Computed values

Ca₂Cu₃ZnGa₄ (P-4m2), Ge(Ga) (site 3 of 3), 1/16 substitution / BEEF-vdW (remark: doubtful: it includes the strain energy of another functional's geometry) / substitution energy: -0.21 eV
ordered BiAsSe₂Te₀.₅S₀.₅ (P2/m) / r2SCAN+D3(BJ) (remark: doubtful: it includes the strain energy of another functional's geometry) / formation energy referenced to the R-3m phases of BiAsSe₂Te and BiAsSe₂S: 10.92 meV per atom
ordered NiGe₀.₂₅Si₀.₇₅ (Pmn2₁) / r2SCAN meta-GGA / enthalpy of formation: -0.41 eV atom⁻¹
ScCuGa (Pnma) / GGA-PBEsol / enthalpy of formation: -0.55 eV atom⁻¹
Mg₄Rh₂Ag₃(10-10) surface (P-3m1), d_slab = 3.8 Å / mBEEF (remark: doubtful) / density of states within about 0.2 eV of the Fermi energy: 0.355 states/eV per atom
ScGeO(100) surface (P4/nmm), d_slab = 7.4 Å / HSE06 hybrid DFT / density of states within about 0.2 eV of the Fermi energy: 0.239 states/eV per atom
LiRuO₃ (Pnma) / PBEsol+DMFT / long-time d-shell moment in the paramagnet (maximum over sites): 0.921 μ_B / maximum equal-time d-shell moment: 1.885 μ_B / mass enhancement m*/m: 2.071
CaMnAsH(100) surface (P4/nmm), d_slab = 7.6 Å / HSE06 hybrid DFT (remark: doubtful) / work function Φ: 3.45 eV